First-principles data

[PET-OMAD-S (machine-learned potential)] Ca6AuAg in I4/mmm, (100) surface, 13.0 Å film: surface energy per unit area = 0.49 J/m2